Computed values

Formula & System & Method & Remark & pre-reaction adsorption energy, negative for a bound state [eV] & Energy of reaction between the separated reactants and the separated products [eV] & Energy of the adsorbed products relative to the separated reactants, before desorption [eV] \\
\hline
SiO$_{2}$(101) (α-cristobalite) with 4.9 F nm⁻² & etch step (*O)SiF3 + Cl(g) → *O• + SiClF3(g) (Cl• breaking the last Si-O back bond, from the Si side; once the site has reacted with 2 HF), 1.63 nm^2 surface supercell & HSE06-D3(BJ)//r2SCAN+rVV10 & not checked against measurements; without the halogen atom's spin-orbit coupling & -0.17 & 1.35 & 0.97 \\